DFT results

BaSrFe4P4 in Cmmm, #65 was studied in GGA-PBEsol, where its average distance between Sr and its 22 nearest neighbours equals 3.489 Å.

Within SOGGA, ZrTaGe2Si2 in C2/m, #12 is found to have an average DOS within approximately ±0.2 eV of the Fermi level of 0.494 states/eV per atom.

Ti3C2Ta in P63/mmc, #194 was studied in r²SCAN, where its average DOS within approximately ±0.4 eV of the Fermi level equals 0.577 states/eV per atom.

Pb3Zn2SeTe4 in R3m was studied in r²SCAN, where its computed bandgap equals 0.81 eV.

Au2ZnSiS4 in I-4, #82 was studied in GW (G₀W₀@r2SCAN), where its computed bandgap equals 1.51 eV.

KGeP in R3m was studied in r²SCAN, where its electron band mass equals 0.32 m_e.

Within GGA-PBEsol, Sc4AgZn in P4/mmm is found to have a ΔE_f of -0.19 eV/atom.

Within r²SCAN, LaBiO2I2 in P4mm, #99 is found to have a V/N of 26.5 Å³ per atom.

ZrPtSSe3 in Pm, #6 (cell parameters taken from TiPtSSe3) was studied in HSE06+D3(BJ), where its computed minimum direct band gap equals 0.773 eV.

LaAg5 in F-43m, #216 was studied in HSE, where its lowest Γ-point phonon frequency excluding acoustic modes (imaginary reported as negative) equals 56.01 cm^-1.

Within r2SCAN+rVV10, SnHf4O9 in C2, #5 is found to have a harmonic average of the effective mass of holes over crystal directions of 2.230 m_e.

Ti3Mo2Rh in P4/mmm, #123 was studied in SG4 (remark: doubtful: it includes the strain energy of another functional's geometry), where its ΔE_f equals -0.35 eV/atom.